Calculated properties

Within PBE+U, a sheet of WMoSe4 is found to have a CBM depth below vacuum of 3.94 eV.